diffusion of the substitutional Cl–V_Rh complex along the [1-10]-axis Σ3 (112) symmetric tilt grain boundary of RhAl (CsCl type) by RPBE (remark: not checked against measurements) => defect segregation energy with respect to bulk RhAl (negative = bound) -1.49 eV